{"compound": "Co6 Ni1 Si2 Sn2", "space_group": "P3m1", "method": "PBEsol", "heat of formation [eV atom⁻¹]": -0.24}
{"compound": "CePt2Zn3", "space_group": "P6/mmm", "method": "rMS-RPBEl", "average DOS within approximately ±0.2 eV of the Fermi level [states/eV per atom]": 1.092, "spin polarisation near the Fermi level [%]": 59.32, "maximum local spin moment [Bohr magnetons]": 0.677}
{"compound": "Hf2 Mn1 Os3", "space_group": "R-3m", "system": "constrained to the Hf2MnFe3 lattice", "method": "PBEsol", "average DOS within approximately ±0.2 eV of the Fermi level [states/eV per atom]": 0.770}
{"compound": "CoGe4", "space_group": "P3121", "method": "PBEsol", "average volume per atom [Å^3/atom]": 15.9}
{"compound": "Eu2Pt", "space_group": "Fm-3m", "method": "r2SCAN", "average volume per atom [Å^3/atom]": 29.8}
{"compound": "Ge4 Pb1 Si10 Sn1", "space_group": "Amm2", "system": "(010)-plane biaxial strain: +1.5%", "method": "GFN1-xTB (tight binding)", "elastic strain energy [meV per atom]": 4.339, "average in-plane stress (tensile positive) [GPa]": 1.941}
{"compound": "C3 Ge1 Si3 Sn1", "space_group": "P3m1", "system": "[0001] axis strained uniaxially by -2%", "method": "WC", "average DOS within approximately ±0.4 eV of the Fermi level [states/eV per atom]": 0.113}
{"compound": "C1 Fe1 Y2", "space_group": "Immm", "system": "(001)-plane biaxial strain: +0.5%", "method": "PBEsol", "net magnetization [Bohr magnetons per atom]": 0.20}
{"compound": "ordered RhSbSe0.25S0.75", "space_group": "R3", "system": "(0001)-plane biaxial strain: +1.5%", "method": "SCAN+rVV10", "remark": "doubtful", "me* [m0]": 1.74}
{"compound": "Br1 Cl1 I1 Y1", "space_group": "P-1", "method": "RS-DDH", "calculated direct band gap [eV]": 4.229}
{"compound": "Cd2NiC10N4O8H14Cl4", "space_group": "P-1", "method": "PBEsol", "remark": "doubtful", "me* [m0]": 5.24}
{"compound": "Co21Ga2B6", "space_group": "Fm-3m", "system": "at 8 GPa", "method": "r2SCAN", "lattice parameter along the a axis [angstrom]": 10.29, "calculated density [g/cc]": 8.800, "⟨dNN⟩ [angstrom]": 2.082, "shortest B–neighbor distance in the first coordination shell [angstrom]": 2.027, "longest B–neighbour distance in the first coordination sphere [angstrom]": 2.070, "volumetric strain [%]": -3.105}
{"compound": "Fe1 In5", "space_group": "I4/mcm", "method": "HSE06", "heat of formation [eV atom⁻¹]": 0.08}
{"compound": "Cu5 Hg1", "space_group": "P4/mmm", "method": "r2SCAN", "average DOS within approximately ±0.2 eV of the Fermi level [states/eV per atom]": 0.287, "relative energy vs. the P-62m polymorph [meV per atom]": -2.86}
{"compound": "cubic CaVO3", "space_group": "Pm-3m", "method": "LDA", "calculated E_gap [eV]": 0.00}
{"compound": "C4 O4 Ru1", "space_group": "Ibam", "method": "CAM-B3LYP", "calculated E_gap [eV]": 5.79}